Simulation summary

DFT-LDA gives rhombohedral tetraaluminium tricarbide in R3̄m a minimum optical phonon frequency ω_min at the Γ point (imaginary modes negative) of 173.6 cm⁻¹.

GGA-PBEsol predicts that CoFeSiTi in F4̄3m has a minimum optical phonon frequency ω_min at the Γ point (imaginary modes negative) of 245.2 cm⁻¹.